First-principles data

crystal  case  method  remark  result
(111) surface of iridium with 25% of its fcc hollows occupied by oxygen in a 2×2 superstructure  surface Ir atom (bonded to O and 9 Ir, and to Cl of the adsorbate; 1.0 Å below the adsorbate-free surface's top heavy atom) beside reacted MoCl5 (split into Cl4Mo (on Ir and O) and Cl (on Ir)), coverage 0.98 per nm²  PBEsol ΔSCF on r2SCAN+rVV10 geometries  its lab check passed, but had no case like this; other products may be lower  Ir 4f7/2 core-level binding energy relative to EF (calibrated against one experimental peak) 60.90 eV; Ir 4f7/2 binding energy shift relative to the substrate peak 0.09 eV
amorphous Y2Si2O7  reaction Si-O + NH3 → Si-NH2 + H-O of one molecule with one Si-O bond, at one 1.61 Å bond picked for a low transition state, with the attacked Si bonded to 4 O, and the leaving O to 1 Si and 2 Y at angles of 88° and 141° to the bond  r2SCAN+rVV10  not checked against measurements; a learned potential made the glass; other bonds change too; the search is unsure in glasses with a metal  pre-reactive complex energy relative to the separated reactants (free molecule and empty glass) -0.82 eV